Simulation summary

At the DFT (PBEsol) level, Pt₂AgAu₅ (I4/mmm, #139) (-3% [110] uniaxial strain, lateral dimensions fixed) shows a N(E) within ~0.2 eV of EF of 0.428 states/eV per atom, a total energy per atom referenced to zero strain of 10.29 meV atom⁻¹ and an applied uniaxial stress (σ > 0 for tension) of -7.014 GPa.
According to DFT (PBEsol), MnP-type IrSi (Pnma) has a N(E) within ~0.2 eV of EF of 0.425 states/eV per atom, an arithmetic mean of the Voigt and Reuss shear moduli of 97.45 GPa, a Young's modulus (Voigt–Reuss–Hill average) of 257.1 GPa, a νH of 0.319, a polycrystalline P-wave velocity of 5.305 km/s and a polycrystalline transverse sound velocity of 2.735 km/s.
At the hybrid DFT (HSE06) level, Hf₅Mo (Cmmm, #65) shows a N(E) within ~0.2 eV of EF of 0.742 states/eV per atom.
At the TASK level, ScRuCo2C (P4/mmm) (+2% biaxial strain in the (001) plane) shows a N(E) within ~0.2 eV of EF of 0.378 states/eV per atom, a spin polarisation of the electronic states near the Fermi level of -17.99 % and a maximum local spin moment of 1.122 μ_B.
According to DFT (PBEsol), Zn2Si (Fm-3m) (-1% biaxial strain in the (001) plane) has a N(E) within ~0.2 eV of EF of 0.216 states/eV per atom, a Fermi-surface average of vF of 10.01 10⁵ m/s, a total energy per atom referenced to zero strain of 1.444 meV atom⁻¹ and a mean biaxial stress (tension positive) of -1.020 GPa.
At the rVV10 level, Al2ZrN2 (R-3m) shows a N(E) within ~0.2 eV of EF of 0.243 states/eV per atom, an arithmetic mean of the Voigt and Reuss shear moduli of 103.6 GPa, a Young's modulus (Voigt–Reuss–Hill average) of 255.2 GPa, a second-order elastic constant C11 of 367.8 GPa, a second-order elastic constant C12 of 87.33 GPa and a second-order elastic constant C13 of 63.43 GPa.
At the LDA (VWN) level, B19 MoPt shows a N(E) within ~0.2 eV of EF of 0.752 states/eV per atom and a Fermi-surface average of vF of 3.667 10⁵ m/s.
According to rVV10, ZrTaSe2Te2 (P3m1) (on the lattice of ZrPtSe2Te2) has a N(E) within ~0.2 eV of EF of 0.620 states/eV per atom.
At the LDA (VWN) level, YGeS (P4/nmm, #129) shows a N(E) within ~0.2 eV of EF of 0.338 states/eV per atom.
At the LAK level, MgY₃C (Pm-3m, #221) shows a N(E) within ~0.2 eV of EF of 1.022 states/eV per atom.
At the DFT (r2SCAN) level, TiCoCuAl (Pmm2) shows a N(E) within ~0.2 eV of EF of 0.691 states/eV per atom, a Fermi-surface average of vF of 3.386 10⁵ m/s, a polarization-averaged intraband plasma energy of 4.241 eV and a ρ × λ (directional average) of 10.12 10⁻¹⁶ Ω m².
According to DFT (r2SCAN), Nb₄Co (I4/m, #87) (constrained to the Nb₄Rh lattice) has a N(E) within ~0.2 eV of EF of 0.898 states/eV per atom.
At the DFT (PBEsol) level, Mo₂Ag₂Cu (I4mm, #107) (P = 4 GPa) shows a N(E) within ~0.2 eV of EF of 0.670 states/eV per atom.
According to HISS, Ti₂HfNbC₄ (P4mm, #99) has a N(E) within ~0.2 eV of EF of 0.156 states/eV per atom.
At the optB86b-vdW level, TiNbGaAl (Pmmm, #47) shows a N(E) within ~0.2 eV of EF of 0.565 states/eV per atom and a Fermi-surface average of vF of 4.742 10⁵ m/s.
According to DFT (r2SCAN), NiCuAg3 (Cm) (at 16 GPa) has a N(E) within ~0.2 eV of EF of 0.371 states/eV per atom.
At the SCAN level, beta-magnesium silver antimonide (P4/nmm, #129) shows a N(E) within ~0.2 eV of EF of 0.116 states/eV per atom.
At the rev-vdW-DF2 level, Y₂RuNiZn (Imm2, #44) ((001) in-plane biaxial strain of +2%, no out-of-plane cell relaxation) shows a N(E) within ~0.2 eV of EF of 0.696 states/eV per atom.
At the DFT (LDA) level, BaZrP₂ (R-3m, #166) shows a N(E) within ~0.2 eV of EF of 0.203 states/eV per atom and a Fermi-surface average of vF of 5.499 10⁵ m/s.
According to revTPSS, Ir₂Si₃ (P-3m1, #164) has a N(E) within ~0.2 eV of EF of 0.222 states/eV per atom.
According to WC, Rh₅Cu (P4/mmm, #123) (P = 4 GPa) has a N(E) within ~0.2 eV of EF of 1.286 states/eV per atom.
At the DFT (LDA) level, Mn₄GaAl (Cmmm, #65) (under biaxial strain of -1.2% in the (001) plane) shows a N(E) within ~0.2 eV of EF of 1.002 states/eV per atom.
At the AM05 level, CaCuAl (P-6m2, #187) shows a N(E) within ~0.2 eV of EF of 0.621 states/eV per atom and a Fermi-surface average of vF of 6.428 10⁵ m/s.
According to hybrid DFT (HSE06), Hf₃GaN₂ (Immm, #71) has a N(E) within ~0.2 eV of EF of 0.223 states/eV per atom.
According to rSCAN, Hf4CN (Cmmm) has a N(E) within ~0.2 eV of EF of 0.413 states/eV per atom.
According to hybrid DFT (HSE06), Gd2BiO2 (I4/mmm) (-1% biaxial strain in the (001) plane) has a N(E) within ~0.2 eV of EF of 0.104 states/eV per atom, a spin polarisation of the electronic states near the Fermi level of -1.44 %, a maximum local spin moment of 6.929 μ_B, a total energy per atom referenced to zero strain of 2.395 meV atom⁻¹ and a mean biaxial stress (tension positive) of -1.871 GPa.
According to DFT (LDA), CdTi₂C (R3m, #160) has a N(E) within ~0.2 eV of EF of 0.653 states/eV per atom and a Fermi-surface average of vF of 2.843 10⁵ m/s.
At the SCAN level, TaAu (P4/nmm, #129) (+2.4% [100] uniaxial strain, lateral dimensions fixed) shows a N(E) within ~0.2 eV of EF of 0.720 states/eV per atom and a Fermi-surface average of vF of 5.393 10⁵ m/s.
According to DFT (r2SCAN), Ti₂PdN (P6₃/mmc, #194) has a N(E) within ~0.2 eV of EF of 0.747 states/eV per atom.
According to hybrid DFT (HSE06), phi-AgIn2 (I4/mcm) (-3% biaxial strain in the (001) plane, other dimensions held) has a N(E) within ~0.2 eV of EF of 0.320 states/eV per atom and a mean biaxial stress (tension positive) of -4.525 GPa.
According to DFT (PBEsol), tantalum monosulfide (R-3m, #166) has a N(E) within ~0.2 eV of EF of 0.878 states/eV per atom and a Fermi-surface average of vF of 5.219 10⁵ m/s.
At the hybrid DFT (HSE06) level, HfTa₂N (P4/nmm, #129) (P = 2 GPa) shows a N(E) within ~0.2 eV of EF of 0.448 states/eV per atom.